{"formula": "m-HfO2", "case": "H at an interstitial site, net spin moment: 1 μB for charge 0, 0 μB for charge -1", "xc": "DD-r2SCAN", "remark": "one charge is never the lowest (negative U); such values missed their lab check", "vertical emission energy if radiative (electron capture at charge 0) [eV]": 1.31, "vertical photoionization energy (electron release from charge -1) [eV]": 5.15}
{"formula": "α-quartz SiO2", "case": "Se incorporated on the O sublattice, net spin moment: 1 μB for charge +1, 0 μB for charge 0", "xc": "DD-r2SCAN", "remark": "such values missed their lab check", "vertical emission energy if radiative (electron capture at charge +1) [eV]": 5.74, "vertical photoionization energy (electron release from charge 0) [eV]": 7.90, "vertical emission energy if radiative (hole capture at charge 0) [eV]": 2.68, "vertical photoionization energy (hole release from charge +1) [eV]": 4.84}
{"formula": "4H-SiC", "case": "As incorporated on the Si sublattice paired with a C vacancy, hexagonal-site C plus hexagonal-site Si, spin moment 1 μB at q = +2, 0 μB at q = +1", "xc": "DD-r2SCAN", "remark": "such values missed their lab check", "vertical emission energy if radiative (electron capture at charge +2) [eV]": 2.01, "vertical photoionization energy (electron release from charge +1) [eV]": 2.91, "vertical emission energy if radiative (hole capture at charge +1) [eV]": 0.60, "vertical photoionization energy (hole release from charge +2) [eV]": 1.50}
{"formula": "Si", "case": "N-vacancy complex, net spin moment: 0 μB for charge +1, 1 μB for charge 0", "xc": "HISS", "remark": "such values missed their lab check", "vertical emission energy if radiative (electron capture at charge +1) [eV]": 0.94, "vertical photoionization energy (electron release from charge 0) [eV]": 1.29, "vertical emission energy if radiative (hole capture at charge 0) [eV]": 0.13, "vertical photoionization energy (hole release from charge +1) [eV]": 0.48}
{"formula": "β-Ga2O3", "sg": "C2/m, #12", "case": "Tc incorporated on the Ga sublattice, Ga sublattice position coordinated by 6 O atoms, mean separation 2.00 Å, total spin magnetization 2 μB (charge state +2), 3 μB (charge state +1)", "xc": "DD-r2SCAN", "remark": "the host also self-traps holes; such values missed their lab check", "vertical emission energy if radiative (hole capture at charge +1) [eV]": 0.25, "vertical photoionization energy (hole release from charge +2) [eV]": 2.30}
{"formula": "beta-Si3N4", "sg": "P63/m", "case": "Ga on Si's site, net spin 1 μB at charge 0 and 0 μB at charge -1", "xc": "HSE06", "remark": "such energies were too low in their lab check", "vertical emission energy if radiative (electron capture at charge 0) [eV]": 4.26, "vertical photoionization energy (hole release from charge 0) [eV]": 1.51}